Simulation summary

Crystal	Symmetry	Case	Functional	Remark	Result	lab value
SbTeCl	No. 156	-	LDA+SOC	-	reciprocal of the direction-averaged inverse hole effective mass 0.449 mₑ	-
tin monoselenide	No. 11	-	DFT (r2SCAN)	-	reciprocal of the direction-averaged inverse hole effective mass 0.130 mₑ	SnSe (orthorhombic, Pnma): hole mass = 0.15 m_e (density-of-states)
NaLi3N12	No. 12	-	r2SCAN+D3(BJ)	-	reciprocal of the direction-averaged inverse hole effective mass 1.954 mₑ	-
In3Al2N2P3	No. 44	-	r2SCAN+rVV10	-	reciprocal of the direction-averaged inverse hole effective mass 0.243 mₑ	-
Li5CuO4	No. 2	-	r2SCAN-L	doubtful	reciprocal of the direction-averaged inverse hole effective mass 2.519 mₑ	-
BaAsP2	No. 2	-	DFT (r2SCAN)	-	reciprocal of the direction-averaged inverse hole effective mass 0.665 mₑ; G_Hill 24.26 GPa; E_Hill 61.38 GPa; energy relative to the composition-weighted average of BaP3 and BaAs3 in their C2/m forms 12.33 meV per atom; Poisson's ratio (Voigt–Reuss–Hill average) 0.265; longitudinal wave speed c_L in a polycrystal 4.166 km/s	-
BiRhBr6	No. 5	atomically thin sheet, 2-layer slab	TM	doubtful	reciprocal of the direction-averaged inverse hole effective mass 4.132 mₑ	-
Bi2Sb2S3Te3	No. 6	-	r2SCAN+D3(BJ)	-	reciprocal of the direction-averaged inverse hole effective mass 0.222 mₑ	-
Cu2ZnBr4	No. 111	-	DFT (PBEsol)	-	reciprocal of the direction-averaged inverse hole effective mass 0.905 mₑ; G_Hill 11.67 GPa; E_Hill 30.75 GPa; C11 37.09 GPa; C12 21.56 GPa; C13 24.48 GPa	-
In5Sb2PS3	No. 25	-	DFT (r2SCAN)	-	reciprocal of the direction-averaged inverse hole effective mass 0.170 mₑ; median energy of optical excitations 4.146 eV; energy relative to the composition-weighted average of In5Sb3S3 and In5P3S3 in their Pmm2 forms 17.10 meV per atom	-
Sr5NbV3O15	No. 156	-	DFT (r2SCAN)	doubtful	reciprocal of the direction-averaged inverse hole effective mass 1.645 mₑ	-
Be2Cu4SnGeS8	No. 5	-	PBEsol+U	-	reciprocal of the direction-averaged inverse hole effective mass 0.459 mₑ	-
Bi4MoWO12	No. 5	-	DFT (PBEsol)	-	reciprocal of the direction-averaged inverse hole effective mass 2.925 mₑ; energy relative to the composition-weighted average of Bi2WO6 and Bi2MoO6 in their Aea2 forms 1.399 meV per atom	-
GaB4As5	No. 44	-	hybrid DFT (HSE06)	doubtful	reciprocal of the direction-averaged inverse hole effective mass 0.250 mₑ	-
Re2SSe2Te	No. 2	atomically thin sheet, 2-layer slab	r2SCAN+D3(BJ)	-	reciprocal of the direction-averaged inverse hole effective mass 1.039 mₑ	-
Li2AgAsSe3S	No. 8	-	MVS	-	reciprocal of the direction-averaged inverse hole effective mass 1.353 mₑ	-
Y7ScO12	Pm	-	mBEEF	doubtful	reciprocal of the direction-averaged inverse hole effective mass 1.575 mₑ	-
Zn2Sn2SiGeO10	No. 5	-	DFT (LDA)	doubtful	reciprocal of the direction-averaged inverse hole effective mass 2.140 mₑ	-
Sb2S3	P21/m	sheet, 1 layer	r2SCAN+D3(BJ)	-	reciprocal of the direction-averaged inverse hole effective mass 0.166 mₑ	-
CoTeBr	R3m	-	LDA+U	-	reciprocal of the direction-averaged inverse hole effective mass 0.796 mₑ	-
SrPbCa2Zn2S6	No. 38	-	WC	doubtful	reciprocal of the direction-averaged inverse hole effective mass 1.708 mₑ	-
Cs2RbK2LiBi2	No. 160	-	DFT (r2SCAN)	doubtful	reciprocal of the direction-averaged inverse hole effective mass 1.278 mₑ	-
Sn2SSe3	No. 31	-	PBEsol+D3	-	reciprocal of the direction-averaged inverse hole effective mass 0.463 mₑ	-
Ba2Ag2S2Se	No. 12	-	DFT (PBEsol)	-	reciprocal of the direction-averaged inverse hole effective mass 0.714 mₑ; G_Hill 19.85 GPa; E_Hill 51.88 GPa; Poisson's ratio (Voigt–Reuss–Hill average) 0.306; longitudinal wave speed c_L in a polycrystal 3.592 km/s	-
CsPbSe3	No. 2	-	DFT (PBEsol)	doubtful	reciprocal of the direction-averaged inverse hole effective mass 0.375 mₑ	-
BiScO3	R3c	-	DFT (r2SCAN)	-	reciprocal of the direction-averaged inverse hole effective mass 1.843 mₑ	-
Li4Ge2S5O	No. 8	-	DFT (PBEsol)	-	reciprocal of the direction-averaged inverse hole effective mass 0.885 mₑ; energy relative to the composition-weighted average of Li2GeO3 and Li2GeS3 in their Imm2 forms 77.13 meV per atom	-
MgMn2O8	P-3m1	-	HSEsol	doubtful	reciprocal of the direction-averaged inverse hole effective mass 2.834 mₑ	-
Ca2HgBr6	No. 12	atomically thin sheet, 2-layer slab	DFT (LDA)	-	reciprocal of the direction-averaged inverse hole effective mass 0.879 mₑ	-
Ga4PAs2Sb	No. 82	-	DFT (r2SCAN)	-	reciprocal of the direction-averaged inverse hole effective mass 0.131 mₑ	-
Mg2Pb3S3Se2	No. 160	-	DFT (PBEsol)	-	reciprocal of the direction-averaged inverse hole effective mass 0.231 mₑ	-
NaLi2WO3F3	R3	-	DFT (r2SCAN)	-	reciprocal of the direction-averaged inverse hole effective mass 3.951 mₑ; energy relative to the composition-weighted average of Na3WO3F3 and Li3WO3F3 in their R3 forms -1.671 meV per atom	-